| crystal | space group | functional | remark | Bi3As5Te6–Sb3As5Te6 mixing energy (Pm endmembers as reference) [meV atom⁻¹] |
|---|---|---|---|---|
| monoclinic Bi2SbAs5Te6 | No. 6 | SCAN+rVV10 | doubtful: it relaxed to a cell whose proportions differ from the given one's by over 8% | -0.380 |